Computed values

compound, case, functional, remark, reaction energy (each species adsorbed separately) [eV]
C2H4* + O* → CH2CH* + OH* step on the (100) surface of Ir, -, r²SCAN+rVV10//rev-vdW-DF2, not checked against measurements, -0.58
elementary step Al(C2H5)3Cl* + RuCl(CO)3* → Al(C2H5)2Cl* + Ru(C2H5)Cl(CO)3* on Al/Ru-terminated RuAl(110), -, optB88-vdW//rev-vdW-DF2, this method puts whole depositions too far uphill; a bond is so stretched that an adsorbate may be little more than its pieces; a ligand is bound by another atom than usual, -1.11
the reaction H2O2* → 2 OH* on Rh(111) precovered with 9.9 CO per nm², 1.01 nm² cell, rev-vdW-DF2, not checked against measurements, -2.16
reaction Mo(N(CH3)2)2* → Mo(CH3NCH2)(N(CH3)2)* + H* on Mo/Si-terminated tetragonal MoSi2(110), -, rev-vdW-DF2, this method puts whole depositions too far uphill, 0.01
SiF2I(a) → SiF2(a) + I(a) on the Si-terminated (110) face of Mo5Si3, -, rev-vdW-DF2, not checked against measurements, -1.02